## ScHfMo4 in F-43m
DFT-PBEsol results
lowest zone-centre optic mode frequency (negative when imaginary): 138.6 cm-1